Calculated properties

Task: estimate the r2SCAN result for Pt3CuGe6 in R-3m (+2% uniaxial strain along [0001]).
Answer: density of states within about 0.2 eV of the Fermi level 0.322 states/eV per atom, energy relative to the unstrained cell 3.486 meV/atom and uniaxial stress, positive in tension 3.176 GPa